Calculated properties

Formula; Symmetry; Theory; Elastic modulus C44 [GPa]; ν (Hill average)
Y2MgC2; P-6m2; PET-OMat-S (machine-learned potential); 8.66; 0.376